First-principles data

When an In atom (bonded to 6 O; 3.83 Å from the defect) (the lower in coupling of 2 such) at an O vacancy holding one H (charge +1; as H on metal; the missing O was bonded to 2 In and 1 Zn; nearest metals In at 2.0 Å, In at 2.1 Å, Zn at 2.2 Å, Zn at 3.1 Å and Ga at 3.2 Å) in low-density a-InGaZnO4 (ρ = 5.24 g/cm³) is calculated with HSE06 on r2SCAN geometries (remark: such values missed their lab check, which had only other elements; a learned potential made the glass; the sign means little, as η is near 1), the ¹¹⁵In NQCC (C_Q) is -85 MHz.
We ran transition-state theory on HSE06-D3(BJ)//r2SCAN+rVV10 on the reaction [C6H5N]H* + MoO2Cl2 → [C6H5N]MoO2Cl* + HCl at a full inhibitor layer of aniline (bound by aniline + OH* → C6H6N* + H2O; 3.4 per nm²) on amorphous SiO2 with 4.1 OH per nm² (1.45 nm² cell, gas at 10 Pa) (remark: not checked against measurements; one patch of a glass that a learned potential made; the slab has a lower form; with estimated vibrations) and found that its log10 of the net turnover frequency in s⁻¹ at 250 °C, neglecting competing reactions is -11.7, its log10 of the net turnover frequency in s⁻¹ at 400 °C, neglecting competing reactions is -9.2 and its log10 of the net turnover frequency in s⁻¹ at 550 °C, neglecting competing reactions is -7.5.